According to PBEsol ΔSCF on r2SCAN+rVV10 geometries, a surface Ni atom (bonded to 4 Si, and to C and Al of the adsorbate; 0.4 Å above the adsorbate-free surface's top heavy atom) beside intact adsorbed AlEt3 on clean NiSi(010) (Pnma setting, b the shortest axis) (θ = 0.89 nm⁻²) (remark: its lab check passed, but had no case like this; the thin slab distorts; the surface is metastable, as it has a lower form; at best metastable, as a reacted form is lower) has a nickel 2p3/2 core-electron binding energy shift (ΔCEBE) from the same level in the substrate of -0.50 eV.